{"formula": "conversion of the ring species cyclo[CCH(O)CHCHCH]* to cyclo[CCCH(O)CHCH]* with release of H* onto Ru(10-15)", "xc": "harmonic transition-state theory on optB88-vdW//rev-vdW-DF2", "remark": "the same calculation in rev-vdW-DF2 missed its lab check on barriers", "log10 kf(200 °C) in s⁻¹": 8.1, "log10 kf(300 °C) in s⁻¹": 9.1, "log10 kf(400 °C) in s⁻¹": 9.7, "300 °C reverse rate constant per site at unit coverages, log10(k/s⁻¹)": 6.9}
{"formula": "*MoOCl4 → *MoOCl3 + *Cl on Mo(321) predosed with hydrogen to 10.8 atoms nm⁻²", "case": "slab area 1.11 × 10⁻¹⁴ cm² per cell", "xc": "harmonic transition-state theory on rev-vdW-DF2", "remark": "this method missed its lab check on clean surfaces' barriers; it may split as it lands; may be too fast, as any rise to the separated fragments isn't counted", "log10 kf(200 °C) in s⁻¹": 12.6, "log10 kf(300 °C) in s⁻¹": 12.6, "log10 kf(400 °C) in s⁻¹": 12.6}